Simulation summary

With transition-state theory on rev-vdW-DF2//r²SCAN+rVV10, we obtain for the reaction N-H* + Hf(NMe2)4 → N-Hf(NMe2)3* + HNMe2 (Hf(NMe2)4 = tetrakis(dimethylamido)hafnium) at a full inhibitor layer of acetylacetone (enol) (bound by Hacac + NH2* → C5H7O2* + NH3; 3.4 per nm²), less one molecule per cell, on a-Si₃N₄ with 4.3 NH₂/nm² and 4.3 NH/nm² (1.16 nm² supercell, gas pressure 10 Pa) (remark: not checked against measurements; its edge-sharing tetrahedra may be unusually reactive; one patch of a glass that a learned potential made; the slab has a lower form; with estimated vibrations) a log10 of the site-normalised net rate (s⁻¹) at 150 °C, parallel reactions not considered of -24.0, a log10 of the site-normalised net rate (s⁻¹) at 250 °C, parallel reactions not considered of -20.7 and a log10 of the site-normalised net rate (s⁻¹) at 350 °C, parallel reactions not considered of -18.4.
Calculations on a single H2O inserted into amorphous In-Ga-Zn oxide (1:3:2 cation ratio) as an intact molecule or an OH pair (at a site beside a void where it rests at charge 0 as two hydroxyls, with O bonded to Zn at 1.94 Å, In at 2.14 Å, Zn at 2.39 Å, and O bonded to Zn at 2.04 Å, In at 2.18 Å, In at 2.42 Å, Fermi level at the conduction band minimum, against water vapour) with DD-PBE0 (remark: a learned potential made the glass; not checked against measurements, and a related check on crystals missed; without dispersion; one site in one model) yield a ΔEf (charge 0) of -0.84 eV.
With B2GP-PLYP-D3(BJ)//ωB97X-D3(BJ), we obtain for the removal of one bromine atom from an isolated MoBr(CO)₃ molecule to leave Mo(CO)₃ (remark: not checked against measurements) a bond dissociation energy (BDE) at 0 K of 2.99 eV.
With transition-state theory on r²SCAN+rVV10 (no better than guessing on published processes), we obtain for the initial uptake of B2H6 with no inhibitor on unpassivated Ge(100) with a p(2×2) asymmetric-dimer structure compared to a-SiO₂ with 4.1 OH sites per square nanometer (precursor supplied at 10 Pa) (remark: this method missed its lab check on sticking probabilities; first steps on ideal surfaces, not a film's selectivity; one patch of a glass that a learned potential made; the limits are for a further step that takes 1 s or no time; the slab has a lower form; this approach missed its lab check on selectivity) a log10(uptake rate on bare Ge / uptake rate on SiO₂) at 400 °C (lower bound) of 1.6, a log10(uptake rate on bare Ge / uptake rate on SiO₂) at 500 °C (lower bound) of -0.2, a log10(uptake rate on bare Ge / uptake rate on SiO₂) at 600 °C (lower bound) of -1.6, a log10 uptake rate ratio (bare Ge/SiO₂, 400 °C, upper bound) of 3.9, a log10 uptake rate ratio (bare Ge/SiO₂, 500 °C, upper bound) of 3.6 and a log10 uptake rate ratio (bare Ge/SiO₂, 600 °C, upper bound) of 3.3.
With ωB97M-V/SMD//B3LYP-D4 with no outer waters, we obtain for the aqueous equilibrium [AsO2(OH)2]⁻ + C3H4O4 ⇌ [As(C3H2O4)(OH)4]⁻ (ligand, in any protonation state: malonate) (remark: not checked against measurements, and ωB97M-V/SMD's mean absolute error on binding constants is 8.1 log units) a common logarithm of the reaction equilibrium constant at 25 °C of -2.8 and a standard reaction Gibbs energy at 25 °C of 15.9 kJ mol⁻¹.
With r²SCAN+rVV10, we obtain for a freestanding ZrO₂ membrane with (110) faces and 8 cation layers, derived from the tetragonal P42/nmc polymorph (H₂O adsorbed on both surfaces at 2 per 26 Å² each, indexed to lattice parameters 3.6, 3.6 and 5.2 Å) (remark: not checked against measurements) an average M–OH bond length for surface OH coordinated to 2 cations of 2.23 Å and a mean Bader charge of surface μ_2-OH of -0.69 e.
Calculations on the reaction RuO4 → RuO3* + O* at a full inhibitor layer of butylamine (bound by BuNH2 → C4H10N* + ½ H2; 2.5 per nm²) on clean Ru(0001) (A = 1.57 nm² per cell) with optB88-vdW//r²SCAN+rVV10 (remark: not checked against measurements; its electronic state is in doubt) yield an energy of the adsorbed products relative to the separated reactants of -4.44 eV.
With LDA, we obtain for rock salt-type AlN:Ca,Zr (8.33% Ca, 8.33% Zr, relative to all cations) (σ = 0, single SQS configuration, Al₄₀Ca₄Zr₄N₄₈) (remark: the same calculation in HSE06 missed its lab check) a theoretical band-gap energy (counting any defect levels) of 1.85 eV.
Calculations on gaseous B(CF3)Cl2 (name: dichloro(trifluoromethyl)borane) with CCSD(T)//ωB97X-D3(BJ) yield a vertical ionization energy of 12.43 eV and an adiabatic ionisation potential (AIP) of 11.36 eV.
Calculations on the Al-B pair (Al_C–B_C) in C in Fd3̄m (energetically preferred configuration in each charge state) with DD-r²SCAN yield a lowest eigenvalue of the elastic dipole tensor in charge state +1, with the Fermi level at the VBM (positive for lattice expansion) of 21.9 eV, an intermediate principal value of the elastic dipole tensor (positive = expansive) for charge state +1, Fermi level at the VBM of 30.9 eV and a P1 in the +1 charge state for EF = Ev (elastic dipole principal values ordered P1 ≥ P2 ≥ P3, positive for dilatation of the crystal) of 39.4 eV.
With r²SCAN+rVV10, we obtain for wurtzite AlN alloyed with Gd at 16.7% of the cation sites ((0001)-oriented film at -1% epitaxial strain, biaxial, one Al₄₀Gd₈N₄₈ special quasirandom structure, uniform switching through the hexagonal layered (h-BN-type) phase) a Psp (half the switching charge along c) of 126.4 μC/cm2, a mean displacement of the anion sublattice relative to the cation sublattice of 1.217 Å and an effective charge per anion over the polarization reversal path of -2.95 e.
With B2GP-PLYP-D3(BJ)//ωB97X-D3(BJ), we obtain for the gas-phase dissociative electron attachment e⁻ + IrMeF2 → IrMeF + F⁻ (remark: not checked against measurements; a ground state's spin is unsure) a thermodynamic threshold energy at 0 K of 1.14 eV.
With r²SCAN+rVV10, we obtain for wurtzite Al₀.₈₃Sc₀.₁₇N alloyed with Lu at 12.5% of the cation sites (σ = 0, single SQS configuration, Al₃₄Sc₈Lu₆N₄₈) a volumetric mass density of 4.474 g cm⁻³, an effective polar phonon frequency (⊥ c) of 608 cm^-1 and an effective polar-mode frequency along the c-axis of 499 cm^-1.
Calculations on an isolated pair of neutral Ga and Rb atoms (lowest electronic state found) with scalar-relativistic r²SCAN yield an excitation energy from the lowest to the next electron configuration found at 2.6 Å of 0.32 eV and an excitation energy from the lowest to the next electron configuration found at 2.8 Å of 0.04 eV.
With scalar-relativistic MP2, we obtain for an isolated pair of neutral Ti and Sb atoms (lowest electronic state found, relative to the separate atoms) (remark: not checked against measurements) a pair potential V(r) at r = 0.25 Å of 11428.1 eV, a pair potential V(r) at r = 0.3 Å of 7378.6 eV, a pair potential V(r) at r = 0.35 Å of 4973.2 eV, a pair potential V(r) at r = 0.4 Å of 3488.9 eV, a pair potential V(r) at r = 0.5 Å of 1888.0 eV and a pair potential V(r) at r = 0.6 Å of 1052.1 eV.
Calculations on the etch step (*Si)3SiH + HF(g) + HF(g) → (*Si)3SiF + HF(g) + H2(g) (HF replacing H, with a second HF as the proton's relay) on mono-H-terminated Si(111), one H per top-layer Si (surface area of 1.15 nm² per cell) with r²SCAN+rVV10 yield a lower bound on the imaginary frequency of the first-order saddle point of 1046 cm^-1.